Computed values

## GaSbO₄ [P2₁/c]
r2SCAN+D3(BJ) results
volume: 11 Å³/atom

## Ga₃AlInBi₃Sb₂ [P1]
r2SCAN meta-GGA results
volume: 32 Å³/atom

## Ta₄MnCo [I422]
r2SCAN meta-GGA results
volume: 16 Å³/atom

## zincblende MgSe [F4̄3m], -1.5% (110) biaxial strain
PET-MAD-S 1.6 (machine-learned potential) results
volume: 26 Å³/atom

## V2Fe [P-3m1], at 2.5 GPa
r2SCAN-L results
volume: 12 Å³/atom

## ordered Mg₀.₇₅Cd₀.₂₅O [Cmmm], at 10 gigapascals
BEEF-vdW results
volume: 10 Å³/atom

## La₅Ag [P4/mmm]
DFT (PBEsol) results
volume: 31 Å³/atom

## Ag₃NbO₄ [Imm2]
r2SCAN meta-GGA results
remark: doubtful: it relaxed to a cell whose proportions differ from the given one's by over 8%
volume: 17 Å³/atom

## Lu2Sn2O7 [C2/m]
SCAN+rVV10 results
volume: 15 Å³/atom

## TaNbCN [R3m]
DFT (PBEsol) results
volume: 11 Å³/atom

## Ti₆MoSn [Pm3̄]
HSE06 hybrid DFT results
volume: 17 Å³/atom

## Nb₇Cu [P4/mmm]
MACE-MPA-0 (machine-learned potential) results
volume: 18 Å³/atom

## RbKMgH₄ [I4mm], at 15 gigapascals
PBEsol+D4 results
volume: 11 Å³/atom

## V₂Al [Cmcm], +2% (010) biaxial strain
PET-MAD-S 1.6 (machine-learned potential) results
volume: 14 Å³/atom

## ordered PtGeTe₀.₅S₀.₅ [P2₁]
DFT (PBEsol) results
volume: 19 Å³/atom

## NaHgPS₄ [I4̄]
DFT-LDA results
volume: 25 Å³/atom

## AuInTe₂ [P1], -0.8% (001) biaxial strain
r2SCAN meta-GGA results
volume: 32 Å³/atom

## InAl₃N₃As [P3m1]
HSE06 hybrid DFT results
volume: 14 Å³/atom

## Zn2GaAl2 [I4/mmm]
DFT-LDA results
volume: 17 Å³/atom

## FePd₃ [P4/mmm]
rVV10 results
volume: 15 Å³/atom

## CBrN [Pmmn], at 2 gigapascals
PET-OMat-S+D3(BJ) (machine-learned potential) results
volume: 19 Å³/atom

## LaYInZn [F4̄3m]
MS2 results
volume: 26 Å³/atom

## Li2Ga2SeSTe2 [P1]
rev-vdW-DF2 results
volume: 26 Å³/atom

## LaSn [P2₁/m]
HISS results
volume: 32 Å³/atom